Q: What does r2SCAN+D3(BJ) give for Pt3NiSe8 (R-3m)?
A: The average DOS within approximately ±0.4 eV of the Fermi level is 0.192 states/eV per atom.

Q: What does r2SCAN give for a neutral missing Ag atom (4-fold site) in CsAgCl3 (I4/mmm) (40-atom supercell)?
A: The mean radial shift ⟨Δr⟩ of the defect's first neighbours (negative if inward) is 0.301 Å and the maximum change in position of a host atom is 0.301 Å.

Task: estimate the r2SCAN+D3(BJ) result for a sheet of VPt2SSe5 (Cm) (1L).
Answer: average nearest-neighbor distance ⟨dNN⟩ 2.430 Å, distance between the outermost atomic planes 3.130 Å, unit-cell edge length a 3.597 Å and unit-cell edge length b 18.18 Å

Q: What does r2SCAN+SOC give for a neutral missing Sb atom (next to 4 Al) in In3Al5P6Sb2 (Cm) (48-atom supercell, referenced to the pure elements) (remark: doubtful: it includes the strain energy of another functional's geometry)?
A: The formation energy is 2.09 eV.

Task: estimate the LDA result for La4GePTe2 (P2/m).
Answer: average DOS within approximately ±0.4 eV of the Fermi level 0.321 states/eV per atom

Task: estimate the r2SCAN result for Y2Sc6Sb7As (Imm2).
Answer: volumetric mass density 5.486 g/cm^3, average nearest-neighbor distance ⟨dNN⟩ 2.904 Å, unit-cell edge length a 8.377 Å, unit-cell edge length b 11.87 Å, lattice parameter c 8.371 Å and mean Sb–neighbor distance (6 nearest neighbors) 2.976 Å

Q: What does r2SCAN give for the (110) surface of CaScZnGa (F-43m) (7.3 Å film)?
A: The WF is 3.60 eV.

Q: What does r2SCAN give for a neutral missing La atom (9-fold site) in La8SiSb5 (I-4) (28-atom supercell)?
A: The average DOS within approximately ±0.4 eV of the Fermi level is 0.790 states/eV per atom.